{"compound": "Sc on ZnS(001)", "method": "r2SCAN", "interfacial energy [J/m^2]": -3.06}
{"compound": "Sm/InGaP₂(110) interface", "method": "r2SCAN", "interfacial energy [J/m^2]": -3.25}